Simulation summary

Within r²SCAN, ThCu2P2 in P-3m1, #164 is found to have a shear modulus of 43.0 GPa, an E of 115 GPa, a Poisson's ratio ν of 0.34, a density ρ of 7.74 g cm⁻³, a bulk modulus (K) of 117 GPa and an A^U of 3.1.